Simulation summary

optB86b-vdW predicts that ordered Sn$_{0.5}$Ge$_{0.5}$O$_{2}$ in I$\bar{4}$, no. 82 has a heat of formation of -1.58 eV atom⁻¹. PET-MAD-S 1.6 (machine-learned potential) gives SrMg$_{2}$Au$_{2}$Sn$_{2}$ in R$\bar{3}$m, no. 166 a B$_{0}$ of 52 GPa. r2SCAN gives BaBiAlS$_{4}$ in C2/m, no. 12 (remark: doubtful) a m$_{h}$* (harmonic average over directions) of 1.435 mₑ. PBEsol predicts that Mn3Pt2PdNi2 in Pmmm has a heat of formation of -0.17 eV atom⁻¹. r2SCAN gives Ba$_{5}$Ga in P4/mmm, no. 123 a heat of formation of -0.12 eV atom⁻¹. PET-OMat-S+D3(BJ) (machine-learned potential) gives SnSSe in P63mc (+3% biaxial strain in the (0001) plane, other dimensions held) (remark: without LO-TO splitting) an ω$_{max}$(Γ) of 295 cm^-1. PBEsol predicts that Cs2RbAsF6 in Fm-3m has a V/N of 20.7 Å^3/atom. PBEsol gives SrTaBiO6 in P312 an electron effective mass m* of 0.46 mₑ.